DFT results

[HSE06] Fr₂SnI₄ (001) surface (I4/mmm), 9.6 Å thick film: electron affinity = 3.03 eV
[r2SCAN] CaLa₅ (P4/mmm): density of states within about 0.4 eV of the Fermi level = 1.470 states/eV per atom
[SOGGA] IrRhCo₁₀Ni₂ (Pm) (remark: doubtful: it includes the strain energy of another functional's geometry): formation energy = 0.08 eV/atom
[optB88-vdW] Y2RhSi3 (P63/mmc): density of states within about 0.4 eV of the Fermi level = 0.327 states/eV per atom